DFT results

compound	case	method	remark	result
hydroxyl-covered (0001) face of alpha-Al₂O₃ bearing 15.3 bridged OH groups per square nanometre	F atom (bonded to Ta; accepting an H bond from O; one of 5 alike) of intact adsorbed TaF5, surface concentration Γ = 0.73 nm⁻²	r2SCAN on r2SCAN+rVV10 geometries	a bond of the surface opens	Bader charge of F (ground state) -0.67 e; Bader charge of F (with the core hole, counting its charge) 0.04 e; adsorbate's gain of Bader electrons with the core hole (which overstates the charge transfer) 0.13; range of the initial-state F 1s shifts over the like atoms (highest less lowest) 0.13 eV
clean CoSi₂(111) with the surface stacking sequence Si/Co/Si	F atom (bonded to Si of the surface; one of 3 alike) of reacted ClF3 (split into Cl (on Si) and 3 × F (on Si)), surface concentration Γ = 0.91 nm⁻²	r2SCAN on r2SCAN+rVV10 geometries	other products may be lower	Bader charge of F (ground state) -0.85 e; Bader charge of F (with the core hole, counting its charge) -0.07 e; adsorbate's gain of Bader electrons with the core hole (which overstates the charge transfer) 0.28
amorphous SiO2 with 4.1 OH per nm²	F atom (bonded to Ta; F-Ta 1.87 Å; one of 4 alike) of intact adsorbed TaF5, coverage 0.69 per nm²	r2SCAN on r2SCAN+rVV10 geometries	one small patch, and a learned potential made the glass; the surface is metastable, as it has a lower form	Bader charge of F (ground state) -0.63 e; Bader charge of F (with the core hole, counting its charge) 0.07 e; adsorbate's gain of Bader electrons with the core hole (which overstates the charge transfer) 0.09; range of the initial-state F 1s shifts over the like atoms (highest less lowest) 0.24 eV
β-Si3N4(0001) with 6.0 NH2 and 6.0 NH per nm²	F atom (in F5Mo; bonded to Mo; F-Mo 1.90 Å; one of 4 alike) of the adsorbed product of the step N-H* + MoF6 → N-MoF5* + HF, coverage 0.67 per nm²	r2SCAN on r2SCAN+rVV10 geometries	the product may have lower forms	Bader charge of F (ground state) -0.65 e; Bader charge of F (with the core hole, counting its charge) 0.02 e; adsorbate's gain of Bader electrons with the core hole (which overstates the charge transfer) 0.25; range of the initial-state F 1s shifts over the like atoms (highest less lowest) 0.28 eV